Calculated properties

a-SiO2 with an OH site density of 4.1 sites/nm², reaction [C2H3O2]* + Ru(C6H6)(chd) → [C2H3O2]Ru(C6H6)* + chd (Ru(C6H6)(chd) = (benzene)(1,3-cyclohexadiene)ruthenium) at a full inhibitor layer of acetic acid (bound by AcOH + OH* → C2H3O2* + H2O; 3.4 per nm²), less one molecule per cell,, 1.45 nm² surface unit cell, gas-phase pressure of 10 Pa by transition-state theory on r2SCAN+rVV10 (remark: not checked against measurements; from a constrained structure, not a true saddle; one patch of a glass that a learned potential made; other bonds change too; the constraint may raise the top; the slab has a lower form; the true top may be higher; with estimated vibrations) → log10 of the net turnover frequency in s⁻¹ at 150 °C, neglecting competing reactions -30.2, log10 of the net turnover frequency in s⁻¹ at 250 °C, neglecting competing reactions -24.7, log10 of the net turnover frequency in s⁻¹ at 350 °C, neglecting competing reactions -21.0